compound, space group, method, ΔE_f [eV atom⁻¹]
Nb5Pb, Cmmm, HSE06, -0.01